compound  space group  case  theory  remark  valence band maximum below the vacuum level [eV]
BaBF5  Pmn21  (100) face, slab thickness = 7.4 Å  HSE06 hybrid DFT  -  9.54
Na3TaS4  I-42m  (100) face, slab thickness = 6.2 Å  r2SCAN meta-GGA  -  5.66
Eu2CN2Cl2  C2/m  (100) face, slab thickness = 9.4 Å  DFT (PBEsol)  -  1.78
Cd3Zn2SeTe4  Imm2  (100) surface, 8.8 Å film  HISS  -  6.01
HfTe5  -  two-dimensional crystal  r2SCAN meta-GGA  -  4.98
ScAgP2Se6  P-31c  two-dimensional crystal, 1L nanosheet  HSE06+D3  -  6.36
PbSbO2I  Cmcm  (100) face, slab thickness = 5.7 Å  HSE06 hybrid DFT  -  6.81
KRhSe2  R-3m  (11-20) face, slab thickness = 9.6 Å  HSE06 hybrid DFT  -  4.10
Sc2Te3  C2/m  (010) face, slab thickness = 12.2 Å  r2SCAN meta-GGA  -  5.18
fergusonite LuNbO4  C2/c  (110) face, slab thickness = 14.0 Å  sX-LDA  -  6.78
Bi2InS4Cl  C2/m  (010) face, slab thickness = 7.8 Å  r2SCAN meta-GGA  -  6.54
Fe2P2O7  C2/m  (010) face, slab thickness = 8.0 Å  HSE06 hybrid DFT  doubtful: the cells may differ in a second way, such as a distortion that only some of them made, so their differences needn't come from the stated change  5.83
Ca2CdSb2  Pnma  (100) face, slab thickness = 10.7 Å  r2SCAN+rVV10  -  3.32
ZrP2O6F2  -  neutral vacant O site in a sheet, periodic cell with 33 atoms  DFT (PBEsol)  doubtful  7.45
Rb2PdF6  Fm-3m  (111) face, slab thickness = 14.8 Å  sX-LDA  -  9.85
Mg2CdZn2Se5  R3m  (11-20) surface, 8.2 Å film  HLE16  -  7.36
InGeS3  C2/m  two-dimensional crystal, 1L nanosheet  r2SCAN+D3(BJ)  -  5.90
Pb2CdO2I2  C2/m  two-dimensional crystal, 1L nanosheet  HSE06 hybrid DFT  -  6.19
CdMn2Br6  -  Se substituting for Br in a sheet, 1 in 24  HSE06 hybrid DFT  -  6.82
ZnBr2  -  two-dimensional crystal  DFT (PBEsol)  -  6.88
SrCaHgP2  Cmc21  (010) face, slab thickness = 8.3 Å  HSE06 hybrid DFT  -  2.86
ordered Cd0.2Hg0.6Zn0.2Te  Imm2  (100) face, slab thickness = 9.1 Å  HSE06 hybrid DFT  -  5.43
RbMgSb  P4/nmm  (100) surface, 17.0 Å film  TM  -  3.43
CsI2Br  Pnma  (001) surface, 4.8 Å film  TASK  -  6.41
KTaO3  C2/c  (110) face, slab thickness = 7.8 Å  HISS  -  6.75
Cs2SrSn2Se4  C2/m  (010) surface, 8.5 Å film  r2SCAN meta-GGA  doubtful: the cells may differ in a second way, such as a distortion that only some of them made, so their differences needn't come from the stated change  4.31
LiLa2O3H  Immm  (010) face, slab thickness = 5.6 Å  HSE06 hybrid DFT  -  4.11
BaYNO  Pca21  (100) face, slab thickness = 10.7 Å  HSE06 hybrid DFT  -  3.11
CuZnGaSe3  Cm  (010) face, slab thickness = 5.9 Å  r2SCAN+rVV10  -  5.27
Ba2PdO3  Immm  (001) face, slab thickness = 13.2 Å  DFT (PBEsol)  -  2.30
Nb4SnSe8  F-43m  (001) surface, 10.5 Å film  HSE06 hybrid DFT  -  5.14
CaHgBr2  R-3m  (11-20) surface, 8.3 Å film  DFT-LDA  -  4.46